Calculated properties

According to r2SCAN, a (100)-oriented surface of vanadyl arsenate (VO(AsO₄)) (space group Pnma) (O-terminated, with O₂As beneath) has an outward relaxation of surface O atoms relative to the slab center of 0.32 angstrom.

According to r2SCAN, a (100)-oriented surface of 4M-yttrium fluoroselenide (F-terminated, with Y beneath) has an outward relaxation of surface F atoms relative to the slab center of 1.15 angstrom.

At the r2SCAN level, the (120) surface of YBO2Te (space group Cmc21) (ending in Te (out of YTe) over O, B, Y (out of YTe) and O) shows an outward relaxation of surface Te atoms relative to the slab center of -0.06 angstrom.

At the r2SCAN level, the (010) surface of CuInS2 (space group Pna21) (ending in S over CuIn) shows an outward relaxation of surface S atoms relative to the slab center of -0.09 angstrom.

At the r2SCAN level, the (10-10) surface of AlRhO3 (space group P63/mmc) (ending in AlO2 over Rh2O2) shows an outward relaxation of surface Al atoms relative to the slab center of -0.23 angstrom and an outward relaxation of surface O atoms relative to the slab center of 0.04 angstrom.

At the r²SCAN+U level, the (101) surface of La2MoO5 (space group I4/m) (ending in O over La) shows an outward relaxation of surface O atoms relative to the slab center of 0.25 angstrom.

According to r2SCAN, the (100) surface of ZnBe3Se4 (space group P-43m) (ending in half a plane of Be over 2 Se) has an outward relaxation of surface Be atoms relative to the slab center of -1.14 angstrom.

According to r2SCAN, a (101)-oriented surface of Zr₂FePdBi₂ (space group I4̄2d) (terminated by half a layer of ZrBi, with Pd beneath) has an outward relaxation of surface Zr atoms relative to the slab center of -0.34 angstrom and an outward relaxation of surface Bi atoms relative to the slab center of 0.03 angstrom.

According to r2SCAN, a (101)-oriented surface of BaPd₂P₂ (space group P4/mmm) (terminated by half a layer of Pd, with P beneath) has an outward relaxation of surface Pd atoms relative to the slab center of -0.17 angstrom.

According to r2SCAN, the (101) surface of DyCrO4 (space group I41/amd) (ending in O over CrO and O) has an outward relaxation of surface O atoms relative to the slab center of -0.06 angstrom.

According to r2SCAN, the (110) surface of SrCoZn2Ga (space group P4/mmm) (ending in half a plane of Zn over SrCoGa) has an outward relaxation of surface Zn atoms relative to the slab center of -0.45 angstrom.

According to r2SCAN, a (100)-oriented surface of cuprous oxide (Cu₂O) (space group P2₁/m) (terminated by half a layer of Cu, with O beneath) has an outward relaxation of surface Cu atoms relative to the slab center of -0.95 angstrom.

According to r²SCAN+U, a (201̄)-oriented surface of Sr₂Co(BO₃)₂ (space group C2/m) (O-terminated, with B beneath) has an outward relaxation of surface O atoms relative to the slab center of -0.51 angstrom.

At the r2SCAN level, a (110)-oriented surface of YScZnGa (space group F4̄3m) (YScZnGa-terminated, with YScZnGa beneath) shows an outward relaxation of surface Sc atoms relative to the slab center of -0.07 angstrom, an outward relaxation of surface Ga atoms relative to the slab center of -0.05 angstrom, an outward relaxation of surface Y atoms relative to the slab center of 0.15 angstrom and an outward relaxation of surface Zn atoms relative to the slab center of -0.04 angstrom.

According to r2SCAN, a (100)-oriented surface of Rb₂Cu₂TiS₄ (space group P4₂/mcm) (terminated by half a layer of Cu, with Rb beneath) has an outward relaxation of surface Cu atoms relative to the slab center of -0.34 angstrom.

At the r2SCAN level, a (103)-oriented surface of YRu₂P₂ (space group I4/mmm) (Ru-terminated, with P beneath) shows an outward relaxation of surface Ru atoms relative to the slab center of -0.21 angstrom.

At the r2SCAN level, a (101)-oriented surface of alpha-ThSi2-type lanthanum disilicide (space group I4₁/amd) (La-terminated, with Si beneath) shows an outward relaxation of surface La atoms relative to the slab center of -0.27 angstrom.

At the r2SCAN level, a (001)-oriented surface of YPdSn (space group Pnma) (Y-terminated, with PdSn beneath) shows an outward relaxation of surface Y atoms relative to the slab center of -0.40 angstrom.

According to r2SCAN, a (001)-oriented surface of ordered CoGa₀.₅Al₀.₅ (space group P4/mmm) (terminated by half a layer of Co, with GaAl beneath) has an outward relaxation of surface Co atoms relative to the slab center of -0.06 angstrom.

According to r2SCAN, a (100)-oriented surface of Sc₂Mo₃Ge₄ (space group Pnma) (terminated by 2 Sc, with Ge beneath) has an outward relaxation of surface Sc atoms relative to the slab center of -0.14 angstrom.

At the r2SCAN level, a (101̄1)-oriented surface of Ag₃F₄ (space group P6₃/m) (AgF₂-terminated, with Ag beneath) shows an outward relaxation of surface Ag atoms relative to the slab center of -0.41 angstrom.

According to r2SCAN, a (101̄0)-oriented surface of BaGaGe (space group P6₃/mmc) (terminated by half a layer of Ba, with GaGe beneath) has an outward relaxation of surface Ba atoms relative to the slab center of -0.03 angstrom.

At the r2SCAN level, the (210) surface of Li3PO4 (space group Pnma) (ending in Li over O and Li) shows an outward relaxation of surface Li atoms relative to the slab center of -0.15 angstrom.

According to r2SCAN, the (100) surface of CaNiIn4 (space group Cmcm) (ending in CaNiIn4 over CaNiIn4) has an outward relaxation of surface Ni atoms relative to the slab center of -0.18 angstrom and an outward relaxation of surface Ca atoms relative to the slab center of -0.06 angstrom.